Simulation summary

At the RPBE//r²SCAN+rVV10 level, the reaction Cu(OH)* + Cl* → Cu vacancy + CuCl(OH)(g) at a top Cu atom (originally bonded to 4 Cl) on (001) CuCl2 (1.67 nm² cell) (remark: not checked against measurements; a lower magnetic state may exist; its electronic state is in doubt) shows an energy cost of releasing the etch product from the surface into the gas phase of 1.65 eV.

At the transition-state theory on HSE06-D3(BJ)//r²SCAN+rVV10 level, the reaction In-O-H* + ZnEt2 → In-O-ZnEt* + C2H6 (next cycle's ligand exchange; following O-H* + InMe3 → O-InMe2* + CH4 and then O-InMe2* + H2O → O-InMe(OH)* + CH4 and then O-InMe(OH)* + H2O → O-In(OH)2* + CH4; the grafted In is bonded to one O and one OH of the surface) on α-cristobalite SiO2(101) with a single-silanol surface concentration of 4.9 × 10¹⁴ cm⁻² (1.63 nm² cell) (remark: r2SCAN+rVV10 missed its lab check on barriers; the starting surface has a lower form) shows a common logarithm of the rate coefficient in s⁻¹ for reaction from the adsorbed state at T = 300 °C of 5.8 and a common logarithm of the rate coefficient in s⁻¹ for reaction from the adsorbed state at T = 400 °C of 6.7.

At the DFT (r2SCAN) level, interstitial indium diffusion in AlN2Ti (No. 141) (an ordered alloy) shows an indium Bader net charge in the minimum-energy state of 1.73 e, a magnetic moment of In in the lowest-energy state of 0.01 μB, a defect relaxation volume in the ground state of 29.8 Å3 and a closest In-N contact in the lowest-energy structure of 2.15 Å.

According to CCSD(T)//ωB97X-D3(BJ), the gas-phase dissociative electron attachment e⁻ + NbF5(OH2) → NbF4(OH2) + F⁻ (remark: not checked against measurements) has a 0 K thermochemical threshold energy of 2.08 eV.

According to r²SCAN ΔSCF, an O atom (neighbours In at 2.04 Å (which has 6 O), In at 2.12 Å (6 O), In at 2.13 Å (6 O); 3.47 Å from the defect) at an O vacancy holding one H (charge +1; as H on metal; the missing O was bonded to 4 In; nearest metals In at 2.0 Å, In at 2.5 Å, In at 2.6 Å, In at 3.4 Å and In at 4.2 Å) in amorphous In-Ga-Zn oxide (In:Ga:Zn = 10:1:1) (remark: not checked against measurements; a learned potential made the glass; without the cell's charged background, about 0.2 eV higher per unit of positive charge) has an O 1s core-level binding energy shift relative to the O average in the defect-free film of -0.46 eV.

At the r²SCAN+rVV10 on rescaled r²SCAN geometries level, S_i in NTa (No. 187) (most stable site, S takes a site of N and pushes that atom out, S next to 6 Ta and 4 N, host N displaced off the lattice sites, S taken from H2S with release of H2) (remark: not checked against measurements; the small cell strains the interstitial, raising its energy) shows a solution energy without ZPE correction of 6.87 eV and an energy of dissolution (r2SCAN ZPVE included) of 6.82 eV.

At the hybrid DFT (HSE06) level, the Zn_Al–V_Al center in wurtzite AlN (charge 0, spin 1, about Cs symmetry, nucleus: Al with 4 N at 1.87 to 1.88 Å, 5.11 Å from the atom with the most spin, mean of 2 alike) (remark: the ground state is unsure; may be spin-contaminated) shows a quadrupole coupling constant CQ(²⁷Al) of 3.03 MHz, an asymmetry parameter η of 0.76, a net spin within the atom's Voronoi cell of 0.001 electrons, a spin-up minus spin-down s occupation in the atom's PAW sphere of -0.003 electrons, a PAW-sphere p spin population of the atom of -0.005 electrons and an integrated d spin density inside the atomic PAW sphere of 0.005 electrons.

At the r²SCAN with HSE06 band edges level, Ni on Al's site in luzonite Ga3AlAs4 (P-43m) (an ordered alloy) (remark: this method missed its lab check) shows a highest stable charge state of 0.00 e.

According to ωB97M-V with measured sublimation enthalpies and rev-vdW-DF2's formation energy of the solid, the reaction Al(CH3CH(CH2)CH3)3(g) + Ru(EtCp)2(g) → RuAl(s) + 7/4 EtCpH(g) + 3 CH3C(CH2)CH3(g) + 7/8 C2H4(g) (EtCpH: 1-ethylcyclopentadiene) (remark: this method missed its lab check) has a 298 K reaction enthalpy of 1.30 eV.

According to DFT (PBEsol), the band of the antisymmetric Hf-O stretch of O bonded to two Hf (one mode per cell) at the reacting site before the step (O)2HfCl2* + H2O → (O)2HfCl(OH)* + HCl (earlier: HfCl4 binds at O-H and loses Cl as HCl, then the grafted group loses Cl as HCl to another O-H) on hydroxylated m-HfO2(-111) (2.3 terminal OH and 2.3 μ-OH per nm²) (1.3 nm² cell) (remark: not checked against measurements; rough, from few k-points) has a sum of the two in-plane components of the infrared intensity per cell of 410 km/mol.

At the binary-encounter-Bethe (BEB) theory on Hartree-Fock orbitals with an ωB97M-V threshold level, gaseous WCl5(OtBu) (name: (tert-butoxo)pentachlorotungsten) (remark: not checked against measurements) shows a peak electron-impact total ionization cross section (TICS) of 30.2 Å² and an energy of the electron-impact ionisation cross-section maximum of 76 eV.

According to r²SCAN+rVV10, the band of the antisymmetric deformation of CH3 bonded to Al (2 modes per cell) at the reacting site after the step AlMe3 → AlMe2* + Me* on Ru(0001), with a quarter layer of O in hcp hollows (2×2) (1.0 nm² cell) (remark: such values missed their lab check in r2SCAN+rVV10; the product may have lower forms) has a harmonic vibrational frequency (intensity-weighted average) of 1431 1/cm and a harmonic frequency of the deuterated isotopologue (D replacing H) of 1035 1/cm.

According to PBEsol on HSE06 geometries, N on O's site with added H (charge +6; 1.6 Å into the amorphous InGa3Zn2O8 from the interface; nearest its centre are O at 1.2 Å, N at 1.7 Å and H at 1.7 Å) in a stack of amorphous Al2O3 on an amorphous InGa3Zn2O8 substrate (remark: atoms' shifts narrowly missed their lab check; one small model of the interface; includes a wider rearrangement of the stack; an unsure alignment) has an initial-state Ga 2p binding energy shift due to the defect, for a single atom 3.0 Å from the defect centre of 0.75 eV, an initial-state Ga 2p binding energy shift due to the defect, for a single atom 3.3 Å from the defect centre of 0.79 eV, an initial-state O 1s binding energy shift due to the defect, for a single atom 3.6 Å from the defect centre of 0.78 eV, an initial-state In 3d binding energy shift due to the defect, for a single atom 3.6 Å from the defect centre of 0.59 eV, an initial-state Zn 2p binding energy shift due to the defect, for a single atom 3.6 Å from the defect centre of 1.13 eV and an initial-state O 1s BE shift due to the defect for the atom with the lower of 2 distinct values 4.0 Å from its center of 0.51 eV.

According to HSE06 (partly with r²SCAN force constants) + T-matrix and Boltzmann transport, F_i in 4H-CSi (4H polytype, charge +1, no free-carrier scattering, 1e20 defects/cm³, averaged over directions) (remark: the same calculation in r2SCAN missed its lab check on dopants that give free carriers; the defect's scattering is probably a little low; rough, as an atom is too loosely held to be harmonic) has a κ_lat(200 K) of 464 W/m-K, a κ_lat(400 K) of 190 W/m-K and a κ_lat(600 K) of 124 W/m-K.

At the DFT (PBEsol) level, rutile-phase TiO2 containing 1 In and 1 P in place of Ti atoms per 16 formula units (lowest arrangement found, stress-free, space group Cm, the ideal rutile cell's axes a ≤ b, single domain at 0 K and fixed strain) (remark: the same calculation in r2SCAN+rVV10 missed its lab check; the cell is polar, so this may be a frozen ferroelectric's response; undoped rutile TiO2 comes out much too soft) shows a mean static relative permittivity of 155, a static εr (E ∥ a) of 144, a static relative permittivity along the b axis of 144 and a total (ionic + electronic) dielectric constant in the c direction of 178.

At the rev-vdW-DF2 level, the reaction Al(MeCp)I* → Al(MeCp)* + I* on Al-terminated D023-ZrAl3(110) (remark: this method missed its lab check; no saddle was found on the path) shows an energy barrier of the proposed pathway from the adsorbed reactant of 0.00 eV.

At the r²SCAN+rVV10 level, a single B adatom on Ag(100) (remark: this method missed its lab check on barriers; the saddle lies beneath the surface) shows a ΔE_hop, easy direction of 1.021 eV.

According to HSE06 on r²SCAN geometries, bulk GaN (P63mc) in which tin occupies 2.78% of the nitrogen positions (impurity density 1.2×10²¹ cm⁻³) (periodic array of neutral dopants, at the undoped r2SCAN lattice, no spin-orbit coupling) (remark: not checked against measurements) has a shift of the lowest majority-spin VBM-derived level upon doping of -0.123 eV, a spectral weight carried by the lowest level split from the top of the valence band, for majority spin of 80 %, a shift due to doping of the second-lowest majority-spin level arising from the splitting of the valence band maximum (VBM) of 1.801 eV and a majority-spin spectral weight of the second-lowest VBM sublevel of 10 %.

At the DFT (r2SCAN) level, an O atom (bonded to 1 In and 3 Zn; 3.93 Å from the defect) at an O vacancy holding one H (charge -1; as H on metal; the missing O was bonded to 2 In and 2 Zn; nearest metals Zn at 1.8 Å, Zn at 2.0 Å, In at 2.3 Å, In at 2.7 Å and Zn at 3.4 Å) in amorphous In-Zn-O with In:Zn = 1:5 (remark: such values missed their lab check; a learned potential made the glass; it may ionize in a larger cell; metals trap two of the electrons, and in HSE06 such forms are almost never as stable as charge +1) shows a ¹⁷O quadrupolar coupling constant C_Q of 1.47 MHz and an electric field gradient asymmetry parameter of 0.40.

According to DFT (PBEsol), anatase-phase TiO2 in which 1 Sc and 1 Sb replace Ti atoms in a cell of 16 formula units (lowest arrangement found, stress-free, space group Pm, the ideal anatase cell's axes a ≤ b) (remark: not checked against measurements; the cell is polar, so this may be a frozen ferroelectric's response; includes local shifts around the defects) has a polarization estimated from nominal ionic charges of 1.0 μC/cm².

According to DFT (r2SCAN), an O atom (bonded to 2 In and 1 Ga; 2.77 Å from the defect) at an O vacancy with one H 2.1 Å away (charge -1; as H on metal; the missing O was bonded to 1 In and 2 Ga; the metals nearest to the vacant site are Ga at 1.4 Å, In at 1.7 Å, Ga at 2.5 Å, Ga at 3.4 Å and Ga at 3.4 Å) in amorphous In-Ga-O with In:Ga = 1:1 (remark: such values missed their lab check; a learned potential made the glass; the structure isn't a minimum in HSE06; metals trap two of the electrons, and in HSE06 such forms are almost never as stable as charge +1) has a ¹⁷O quadrupolar coupling constant C_Q of 6.36 MHz and an electric field gradient asymmetry parameter of 0.59.

According to HSE06 ΔSCF on r²SCAN+rVV10 geometries, a surface F atom (bonded to 3 Zn; 1.2 Å below the adsorbate-free surface's top heavy atom) beside reacted ClF3 (split into ClF2 (on O and Zn) and F (on Zn)) on fluorinated hexagonal (wurtzite) ZnO(10-10) with a surface F density of 11.9 nm⁻² (coverage 0.75 per nm²) (remark: its lab check passed, but had no case like this; the surface is metastable, as it has a lower form; other products may be lower) has a F 1s binding energy (referenced to the vacuum level of the adsorbate-free surface, calibrated to one measured line) of 691.38 eV.

At the LAK ΔSCF on r²SCAN geometries level, an In atom (neighbours O at 2.07, 2.07, 2.20, 2.28, 2.28 and 2.53 Å; nearest metal In at 3.02 Å) in amorphous In-Ga-O with In:Ga = 1:2 (defect-free, quenched sample 8) (remark: not checked against measurements; a learned potential made the glass) shows an In 3d core-level binding energy shift relative to the In average in the defect-free film of 0.51 eV.

At the RPBE + harmonic transition-state theory on rescaled r²SCAN geometries and vibrations level, one additional C atom incorporated in an amorphous MoN matrix (mean over cells, no tunneling) (remark: not checked against measurements; a most stable site has a host atom moved to another place, and a lower one may have been missed; the glass itself settled at a saddle, which makes this unsure; leaves out a cell with no converged saddle; for H in metallic glasses such barriers are mostly above the measured ones; a learned potential made the glass; may be off by several orders of magnitude) shows a log₁₀ D (D in m²/s) at 25 °C of -56.8, a log₁₀ D (D in m²/s) at 100 °C of -46.7 and a log₁₀ D (D in m²/s) at 400 °C of -28.8.

According to RPBE, substitutional Ni on the Fe site at the 1/2⟨111⟩ screw dislocation in Fe (No. 229) (Burgers vector 1/2⟨111⟩, line along ⟨111⟩, one defect per 7.4 Å of line) has a Ni nearest-neighbour distance at the dislocation core of 2.46 Å, a q_Löwdin(Ni) at the dislocation core of 0.25 e, a distance of the lowest-energy site from the dislocation core centre of 1.1 Å and a percentage excess in Voronoi volume at its preferred site in the pristine core of 4.6 %.

According to ωB97M-V/SMD//B3LYP-D4, the first transition state in the aqueous oxidation of the Si-Si bond of SiHF2-SiH3 (a cluster model of silicon) by H2O2 with HCl (3 further explicit waters, etchant at 1 mol/L, its parts already together, multistep oxidation; at this point: Si-O forms and H transfer) has a Wiberg bond order between the central Si and the leaving Si of 0.91, a q_IAO(central Si) of 1.30 e, a partial charge on the leaving silicon from intrinsic atomic orbital analysis of 0.31 e and a Wiberg index of the developing Si···O bond of 0.41.

According to ωB97M-V/SMD//B3LYP-D4 with 12 explicit outer waters and a learned potential's vibrations, the aqueous conversion of [Ca(C2H7O7P2)(H2O)5]⁺ (capped trigonal prismatic, singlet, ligand bound by 2 phosphoryl O, protonated at alcohol O and phosphoryl O ×3) to [Ca(C2H7O7P2)(H2O)7]⁺ (square antiprismatic, singlet, ligand bound by 1 phosphoryl O, protonated at alcohol O and phosphoryl O ×3) (balanced by liquid water; ligand, in any protonation state: 1-hydroxyethane-1,1-diphosphonate) (remark: not checked against measurements; unsure by about 10 kJ/mol) has a ΔG⦵ at 25 °C of 8.0 kJ mol⁻¹.

At the r²SCAN+rVV10 level, tetragonal SrTiO3(001) (SrO termination), clean at the outset, carrying 9.9 adsorbed HF per nm² (1.21 nm² cell) (remark: a rebuilt layer, which a real surface needn't reach; from a provisional projection) shows a bond-averaged H-O ICOHP for added H atoms with O coordination number 1 of -9.13 eV and an average H–O ICOBI of added H atoms coordinated to 1 O of 0.74.

According to DFT (r2SCAN), polar orthorhombic HfO2 (space group 29) with cation-site Be at 3.12% and compensating O vacancies on 1.56% of the O sublattice ((001) film at +2% biaxial strain, one quasi-random Hf31BeO63 cell, uniform polarization reversal through the tetragonal structure) (remark: not checked against measurements; the tetragonal structure is no minimum here, so the path may pass by others) has an energy of the switched state relative to the initial state, with the dopant sites unchanged of 0.4 meV per formula unit and a Psp (half the switching charge along c) of 39.1 μC/cm².

At the r²SCAN-D4/SMD//B3LYP-D4 level, the aqueous cleavage of the Si-O bond of Si(OH)F2-OH by water (3 further explicit waters, in pure water, associative path) (remark: this method missed its lab check) shows a free energy of the pre-reaction complex with respect to the isolated reactants at 25 °C of -1.4 kJ mol⁻¹, a ΔG for forming the first intermediate, an adduct, from the separate reactants at 25 °C of 12.8 kJ mol⁻¹, a relative free energy of the second transition structure (H transfer) at 25 °C, with the sum of the isolated reactants set to zero of 17.1 kJ mol⁻¹, a Gibbs energy ΔG of the 2nd intermediate (addition complex) relative to the infinitely separated reactants at 25 °C of 18.1 kJ mol⁻¹, a free energy of the H-transfer transition state TS3 relative to the isolated reactants at 25 °C of 16.9 kJ mol⁻¹ and a Gibbs free energy change for forming the third intermediate (adduct) from the isolated reactants at 25 °C of 13.5 kJ mol⁻¹.

According to hybrid DFT (HSE06), H_i near Al2O3/As-terminated GaAs(001) (8.8 Å into the GaAs from interface 1, the upper As-terminated (001) face of GaAs against Al2O3, bonded to 1 As + 1 Ga at charge +1, bonded to 1 Ga at charge -1) (remark: one site in one model; a metastable level; this method missed its lab check) has a thermodynamic transition level ε(0/-1) relative to the valence band maximum of amorphous Al2O3 of 4.26 eV and an Ec − E(0/-1), amorphous Al2O3 of 1.18 eV.

At the ωB97X-D3(BJ) level, the vapor-phase ligand metathesis of AlH(CH3)2 with GeH4 giving AlH2(CH3) and GeH3CH3 shows an entropy of reaction at 298 K and 1 bar of 4.6 J/(mol K) and a change in zero-point energy on reaction of 2.0 kJ mol⁻¹.